Calculated properties

formula; space group; system; method; remark; result
SnCu; P63/mmc; in the AlCu lattice; PBEsol; -; "mean density of states in a window of roughly ±0.2 eV centred on E_F 0.433 states/eV per atom; mean carrier speed at the Fermi energy 8.961 10⁵ m/s; direction-averaged Drude plasma frequency 10.47 eV; Drude ħω_p (ab-plane component) 11.54 eV; Drude plasma frequency for light polarized along c 7.907 eV; orientation-averaged ρλ product 5.671 10⁻¹⁶ Ω m²"
C15 NaAu2; -; -; revPBE+D3(BJ); -; mean density of states in a window of roughly ±0.2 eV centred on E_F 0.226 states/eV per atom
CsHgBr3; Pm-3m; on the lattice of CsCdBr3; PW91; doubtful; mean density of states in a window of roughly ±0.2 eV centred on E_F 0.103 states/eV per atom
rock-salt LaS; Fm-3m; -; PBEsol; -; "mean density of states in a window of roughly ±0.2 eV centred on E_F 0.549 states/eV per atom; mean carrier speed at the Fermi energy 7.191 10⁵ m/s; direction-averaged Drude plasma frequency 5.866 eV; orientation-averaged ρλ product 10.96 10⁻¹⁶ Ω m²"
AlB2-type yttrium diboride; -; under biaxial strain of -3.6% in the (0001) plane; r2SCAN; -; "mean density of states in a window of roughly ±0.2 eV centred on E_F 0.317 states/eV per atom; mean carrier speed at the Fermi energy 6.483 10⁵ m/s; direction-averaged Drude plasma frequency 5.626 eV; Drude ħω_p (ab-plane component) 5.950 eV; Drude plasma frequency for light polarized along c 4.914 eV; orientation-averaged ρλ product 10.54 10⁻¹⁶ Ω m²"
CuNi2Si; Fm-3m; -; PBEsol; -; "mean density of states in a window of roughly ±0.2 eV centred on E_F 0.515 states/eV per atom; mean carrier speed at the Fermi energy 6.077 10⁵ m/s; elastic stiffness coefficient c11 215.1 GPa; elastic stiffness coefficient c12 216.2 GPa; elastic stiffness coefficient c44 112.2 GPa"
fluorite-type platinum dialuminide; -; under biaxial strain of +1.6% in the (110) plane; r2SCAN; -; "mean density of states in a window of roughly ±0.2 eV centred on E_F 0.378 states/eV per atom; mean carrier speed at the Fermi energy 10.23 10⁵ m/s; direction-averaged Drude plasma frequency 8.104 eV; orientation-averaged ρλ product 8.245 10⁻¹⁶ Ω m²; ΔE vs. the undeformed cell 4.876 meV atom⁻¹; average in-plane normal stress (+ tensile, − compressive) 2.534 GPa"
TiIr3; I4/mmm; -; r2SCAN; -; "mean density of states in a window of roughly ±0.2 eV centred on E_F 0.688 states/eV per atom; mean carrier speed at the Fermi energy 4.000 10⁵ m/s; modulus of rigidity (Hill average) 185.8 GPa; Hill Young's modulus E_H 465.6 GPa; elastic stiffness coefficient c11 485.0 GPa; elastic stiffness coefficient c12 232.8 GPa"
HfZr2CN2; P-3m1; on the lattice of HfNb2CN2; WC; -; mean density of states in a window of roughly ±0.2 eV centred on E_F 0.264 states/eV per atom
Ti2CSn MAX phase; P63/mmc; +2% strain along [0001], no Poisson relaxation; LDA; -; "mean density of states in a window of roughly ±0.2 eV centred on E_F 0.472 states/eV per atom; ΔE vs. the undeformed cell 4.763 meV atom⁻¹; uniaxial stress σ (positive in tension) 5.372 GPa"
rock-salt scandium monosulphide; -; under biaxial strain of +3% in the (111) plane, other dimensions fixed; PBEsol; -; "mean density of states in a window of roughly ±0.2 eV centred on E_F 0.544 states/eV per atom; mean carrier speed at the Fermi energy 7.030 10⁵ m/s; direction-averaged Drude plasma frequency 6.393 eV; Drude ħω_p (ab-plane component) 6.380 eV; Drude plasma frequency for light polarized along c 6.418 eV; orientation-averaged ρλ product 9.019 10⁻¹⁶ Ω m²"
TaNbC2; P4/mmm; -; PBE; -; "mean density of states in a window of roughly ±0.2 eV centred on E_F 0.342 states/eV per atom; mean carrier speed at the Fermi energy 8.474 10⁵ m/s; modulus of rigidity (Hill average) 201.5 GPa; Hill Young's modulus E_H 498.0 GPa; elastic stiffness coefficient c11 566.1 GPa; elastic stiffness coefficient c12 232.1 GPa"